Crystal, Symmetry, Theory, Colour CIELAB (L*), Colour CIELAB (a*), Colour CIELAB (b*), Colour CIELAB (C*)
CuCoAs, No. 129, r2SCAN, 73, 2, 2, 3
Pd4Sr3Ge2, No. 12, r2SCAN, 75, 0.00, 6, 6